First-principles data

Q: What does r2SCAN+rVV10 give for rock-salt-structured SrO with Sr-site Mg substitution (2 in 16 f.u.) (one SQS supercell, lattice and ions fully relaxed) (remark: not checked against measurements)?
A: The ΔE with respect to 0.875 SrO (rock salt) + 0.125 MgO (rock salt) is 185.9 meV per formula unit.